Computed values

Crystal  Symmetry  System  Theory  Remark  Result
monolayer GaSe-type InS on a polar monolayer of α-In2Se3-type In2S3  -  1×1 on 1×1 cells, the polar layer strained to fit, the polar layer's dipole away from GaSe-type InS, which lies on its sixfold side  HSE06 on r2SCAN+rVV10 geometries  not checked against measurements  VBM relative to the vacuum level above (at 0.29 of the way from Γ to K) -6.858 eV; fraction of the VBM probability density in layer 1 from the bottom 10 %; fraction of the VBM probability density in layer 2 from the bottom 90 %; conduction band edge at Γ with respect to the vacuum level above the slab -5.587 eV; fraction of the CBM probability density in layer 1 from the bottom 96 %; fraction of the CBM probability density in layer 2 from the bottom 4 %
h-BN  P63/mmc  Si on B's site next to a vacancy of B, at the measured lattice, charge -3, spin 1/2, about C1 symmetry, nucleus: N with 2 B at 1.43 Å and 1 Si at 1.80 Å, 1.8 Å from the atom with the most spin  PBEsol on HSE06 geometries  -  ¹⁴N isotropic hyperfine coupling constant 19.7 MHz; nitrogen-14 anisotropic hyperfine parameter (A∥ − a)/2 2.28 MHz; ¹⁴N nuclear quadrupole coupling constant -0.67 MHz; spin-up minus spin-down electron count in the atom's Voronoi cell 0.049 electrons
the aqueous conversion of [Mn(C6H4O2)(OH)(H2O)2]⁻ (distorted trigonal bipyramidal, sextet, ligand bound by 2 phenolic O) to [Mn(C6H4O2)(OH)(H2O)]⁻ (tetrahedral, sextet, ligand bound by 2 phenolic O)  -  balanced by liquid water; ligand, in any protonation state: catecholate  PBE0-D3(BJ)/SMD//B3LYP-D4 with no outer waters  not checked against measurements  standard ΔG at 25 °C -5.0 kJ mol⁻¹
a-GaZnO (Ga:Zn = 1:1)  -  Zn atom (bonded to 3 O and 1 H; to 4 O without the defect; 1.75 Å from the defect) at interstitial H (charge -1; as H on metal; nearest metals Ga at 1.6 Å, Zn at 1.7 Å, Zn at 2.7 Å, Ga at 2.7 Å and Ga at 3.2 Å)  r2SCAN  not checked against measurements; a learned potential made the glass; usually not the lowest form at this charge; includes a lasting rearrangement of the glass; without the cell's charged background, about 0.2 eV higher per unit of positive charge; with the core hole its sign may differ  initial-state Zn 1s core-level binding energy shift relative to the Zn average in the defect-free film 0.34 eV; Zn 1s binding energy shift in the initial-state approximation, relative to the same atom without the defect 0.31 eV